Simulation summary

| formula | symmetry | functional | remark | energy of mixing from Au3InBi2 and Au3InSb2 in the Cmcm structure [meV/atom] |
|---|---|---|---|---|
| Au6In2BiSb3 | Pm | DFT-HSE06 | doubtful: it includes the strain energy of another functional's geometry | -1.047 |